Simulation summary

r²SCAN run on LaEu2F7 [Imm2, no. 44] (remark: the magnetic order is undecided) finished: largest atom-resolved magnetic moment = 6.78 Bohr magnetons, saturation magnetisation μ_0M_s = 1.11 T, E(lowest non-FM order) − E(FM) = 0.0 meV per magnetic atom
r2SCAN+rVV10 run on LiSmB4O8 [P21212, no. 18] finished: compression modulus = 77 GPa
r²SCAN run on (110)-oriented LuNbOs2 surface [Fm-3m, no. 225] finished: workfunction = 4.18 eV
r²SCAN run on BaAl2S4 [P4/nbm, no. 125] finished: D_calc = 2.94 g/cc, decomposition energy ΔE_d (compound minus competing phases) = -39 meV atom⁻¹, energy of cohesion = 4.74 eV atom⁻¹
GGA-PBE run on La2Co13Si4 [C2/m, no. 12] finished: D_calc = 7.73 g/cc, decomposition energy ΔE_d (compound minus competing phases) = 132 meV atom⁻¹, energy of cohesion = 5.11 eV atom⁻¹, total DOS at the Fermi energy = 1.33 per eV per atom
r²SCAN run on CuSnF7 [Imma, no. 74] finished: calculated minimum direct band gap = 1.65 eV
HSE run on CrB2O3F2 [Cm, no. 8] finished: calculated VBM–CBM gap = 4.48 eV
r²SCAN run on K4V2O7 [C2/m, no. 12] finished: V/N = 18.8 A^3/atom
r2SCAN+rVV10 run on BaAg2GeS4 [I-42m] finished: total magnetic moment per atom = 0.00 μB/atom
r2SCAN+rVV10 run on In2Te3 [I-4, no. 82] finished: D_calc = 5.29 g/cc, decomposition energy ΔE_d (compound minus competing phases) = 19 meV atom⁻¹, energy of cohesion = 2.96 eV atom⁻¹, total DOS at the Fermi energy = 0.00 per eV per atom [experimental value: In2Te3 (F-43m): density 5.8 g/cm³, cohesive energy 2.72 eV per atom (heats of formation)]
HSE run on wurtzite BeTe [P63mc, no. 186] finished: calculated minimum direct band gap = 3.53 eV [experimental value: BeTe (zinc blende, F-43m): smallest direct gap 4.1 eV (300 K, optical reflection)]
r²SCAN run on KMn2AsS [Cmcm, no. 63] finished: total magnetic moment per atom = 0.00 μB/atom
GGA-PBEsol run on Ti2FeRuB2 [Pmn21, no. 31] finished: ΔH_f = -0.66 eV atom⁻¹
r2SCAN+U+rVV10 run on CuVOF5 [P4, no. 75] finished: total magnetic moment per atom = 0.00 μB/atom
r²SCAN run on LiBeSb [P63mc, no. 186] finished: compression modulus = 58 GPa
r2SCAN+rVV10 run on NiMnSe2 [R3m] finished: V/N = 21.5 A^3/atom